Simulation summary

Within LDA (VWN), NbAsBr in P3m1 is found to have an average DOS within approximately ±0.2 eV of the Fermi level of 0.716 states/eV per atom and a mean carrier speed at the Fermi energy of 3.625 10⁵ m/s.
Within TPSS, TaVS₂ in R3̄m is found to have an average DOS within approximately ±0.2 eV of the Fermi level of 0.906 states/eV per atom, a mean carrier speed at the Fermi energy of 3.447 10⁵ m/s, a spin polarisation in the vicinity of the Fermi level of 3.34 % and a maximum local spin moment of 0.655 μ_B.
IrNiGeSi in Pmc21 (-1.5% uniaxial strain along [010]) was studied in DFT-PBEsol, where its average DOS within approximately ±0.2 eV of the Fermi level equals 0.328 states/eV per atom, its E(ε) − E(0) equals 1.356 meV/atom and its uniaxial normal stress (compression negative) equals -2.147 GPa.
PbGe₂C in R3m (+1.6% biaxial strain in the (11-20) plane, other dimensions held) was studied in LAK, where its average DOS within approximately ±0.2 eV of the Fermi level equals 0.085 states/eV per atom.
ZnSe in P63/mmc was studied in DFT-PBEsol (remark: doubtful), where its average DOS within approximately ±0.2 eV of the Fermi level equals 0.101 states/eV per atom.
WV₂ in Fd3̄m was studied in DFT (r2SCAN), where its average DOS within approximately ±0.2 eV of the Fermi level equals 0.502 states/eV per atom, its G_VRH equals 100.6 GPa, its VRH Young's modulus equals 265.9 GPa, its elastic tensor component C11 equals 390.8 GPa, its elastic tensor component C12 equals 177.0 GPa and its elastic tensor component C44 equals 96.63 GPa.
Within DFT-PBE, TiTaRu₂ in Fm3̄m (remark: doubtful) is found to have an average DOS within approximately ±0.2 eV of the Fermi level of 0.873 states/eV per atom.
Within DFT-PBE, PtPd₂Cd in C2/m (+0.75% biaxial strain in the (100) plane) is found to have an average DOS within approximately ±0.2 eV of the Fermi level of 0.850 states/eV per atom and a mean carrier speed at the Fermi energy of 3.296 10⁵ m/s.
Within DFT-PBEsol, AsSb in P4/mmm is found to have an average DOS within approximately ±0.2 eV of the Fermi level of 0.469 states/eV per atom.
Within MS2, cubic perovskite BaMoO3 in Pm-3m is found to have an average DOS within approximately ±0.2 eV of the Fermi level of 0.383 states/eV per atom.
A two-dimensional crystal of AlTaSe₂Te₂ (+1.5% uniaxial strain along a shortest lattice vector) was studied in DFT-PBEsol, where its average DOS within approximately ±0.2 eV of the Fermi level equals 0.303 states/eV per atom and its uniaxial stress as force per unit width (positive for tension) equals 0.555 N/m.
Within WC, NiB in Cmcm is found to have an average DOS within approximately ±0.2 eV of the Fermi level of 0.282 states/eV per atom and a mean carrier speed at the Fermi energy of 4.800 10⁵ m/s.
Within DFT (LDA), MnFePd₃Ni₃ in Pmmm (+2.4% uniaxial strain along [010], other dimensions held) is found to have an average DOS within approximately ±0.2 eV of the Fermi level of 0.772 states/eV per atom, a spin polarisation in the vicinity of the Fermi level of -39.87 % and a maximum local spin moment of 3.650 μ_B.
Al2CoCu in P4/mmm (on the lattice of Ti2CoCu) was studied in DFT-PBEsol, where its average DOS within approximately ±0.2 eV of the Fermi level equals 0.382 states/eV per atom, its mean carrier speed at the Fermi energy equals 5.600 10⁵ m/s, its spin polarisation in the vicinity of the Fermi level equals 0.16 % and its maximum local spin moment equals 0.534 μ_B.
Cu₂Mn₂AsBi in P4mm was studied in DFT-PBEsol, where its average DOS within approximately ±0.2 eV of the Fermi level equals 0.575 states/eV per atom, its spin polarisation in the vicinity of the Fermi level equals -36.45 % and its maximum local spin moment equals 3.690 μ_B.
BiAlO3 in Pmm2 was studied in DFT-PBEsol (remark: doubtful), where its average DOS within approximately ±0.2 eV of the Fermi level equals 0.103 states/eV per atom.